Simulation summary

Crystal; Space group; System; Method; Energy relative to the unstrained structure [meV per atom]; Axial stress under uniaxial loading (tensile positive) [GPa]
Nb2AsP3; #8; uniaxial strain ∥ [001]: -1.5%; DFT (PBEsol); 2.910; -3.716
FeMnNi; #42; uniaxial strain ∥ [100]: -1%; PET-OMat-S (machine-learned potential); 0.274; -0.722